DFT results

With an independent-particle absorption spectrum (r²SCAN, shifted to HSE06's gap), we obtain for CsTlHfO₃ (space group No. 63) (gap: HSE06, wavelength: 589, thickness: 500) a theoretical absorption onset relative to the band gap of 0.52 eV, a polarization anisotropy of the absorption onset of 0.20 eV, a linear absorption coefficient at a wavelength of 589 nm of 0.00 per μm, a photovoltaic efficiency limit for an absorber thickness of 500 nm of 0.0 %, a 589 nm refractive index of 1.99 and a 589 nm birefringence of 0.022.

With an independent-particle absorption spectrum (r²SCAN+rVV10, shifted to HSE06's gap), we obtain for IrPS (space group Pca21) (gap: HSE06, wavelength: 589, thickness: 500) a theoretical absorption onset relative to the band gap of 0.81 eV, a polarization anisotropy of the absorption onset of 0.05 eV, a linear absorption coefficient at a wavelength of 589 nm of 0.00 per μm, a photovoltaic efficiency limit for an absorber thickness of 500 nm of 1.4 %, a 589 nm refractive index of 3.71 and a 589 nm birefringence of 0.024.

With an independent-particle absorption spectrum (r²SCAN+rVV10, shifted to HSE06's gap), we obtain for BaAg₂SiSe₄ (space group No. 23) (gap: HSE06, wavelength: 589, thickness: 500) a theoretical absorption onset relative to the band gap of 1.36 eV, a polarization anisotropy of the absorption onset of 0.44 eV, a linear absorption coefficient at a wavelength of 589 nm of 0.27 per μm, a photovoltaic efficiency limit for an absorber thickness of 500 nm of 7.9 %, a 589 nm refractive index of 2.77 and a 589 nm birefringence of 0.228.

With an independent-particle absorption spectrum (r²SCAN, shifted to HSE06's gap), we obtain for tellurium trioxide (TeO₃) (space group No. 167) (gap: HSE06, wavelength: 589, thickness: 500) a theoretical absorption onset relative to the band gap of 0.43 eV, a 589 nm refractive index of 2.14 and a 589 nm birefringence of 0.039.

With an independent-particle absorption spectrum (r²SCAN, shifted to HSE06's gap), we obtain for TlAgS (space group No. 63) (gap: HSE06, wavelength: 589, thickness: 500) a theoretical absorption onset relative to the band gap of 0.27 eV, a 589 nm refractive index of 3.72 and a 589 nm birefringence of 0.226.

Calculations on Tl2AgAsS4 (space group I-42m) (gap: HSE06, wavelength: 589, thickness: 500) with an independent-particle absorption spectrum (r²SCAN+rVV10, shifted to HSE06's gap) yield a theoretical absorption onset relative to the band gap of 0.34 eV, a polarization anisotropy of the absorption onset of 0.06 eV, a linear absorption coefficient at a wavelength of 589 nm of 2.91 per μm, a photovoltaic efficiency limit for an absorber thickness of 500 nm of 19.3 %, a 589 nm refractive index of 3.23 and a 589 nm birefringence of 0.364.

With an independent-particle absorption spectrum (r²SCAN+rVV10, shifted to HSE06's gap), we obtain for GeSeS (space group Pmm2) (gap: HSE06, wavelength: 589, thickness: 500) a theoretical absorption onset relative to the band gap of 0.92 eV, a polarization anisotropy of the absorption onset of 0.90 eV, a linear absorption coefficient at a wavelength of 589 nm of 1.45 per μm and a photovoltaic efficiency limit for an absorber thickness of 500 nm of 12.3 %.

With an independent-particle absorption spectrum (PBE, shifted to HSE06's gap), we obtain for Ba₃Tm₄O₉ (space group No. 146) (gap: HSE06, wavelength: 589, thickness: 500) (remark: 4f levels left out) a theoretical absorption onset relative to the band gap of 0.11 eV, a polarization anisotropy of the absorption onset of 0.23 eV, a linear absorption coefficient at a wavelength of 589 nm of 0.00 per μm, a photovoltaic efficiency limit for an absorber thickness of 500 nm of 0.0 %, a 589 nm refractive index of 2.01 and a 589 nm birefringence of 0.029.